Calculated properties

crystal	case	functional	remark	mean static electronic polarizability [Å³]
gaseous CuH(vtms)	name: hydrido(vinyltrimethylsilane)copper	ωB97M-V without VV10//ωB97X-D3(BJ)	not checked against measurements	17.1
gaseous GeH2F2	name: difluorogermane	ωB97M-V without VV10//ωB97X-D3(BJ)	not checked against measurements	4.46